SnAg₄Sb (space group C2/m, No. 12)
functional: PBEsol
mean distance d_avg of the 8 nearest atoms from the Ag site: 2.930 Å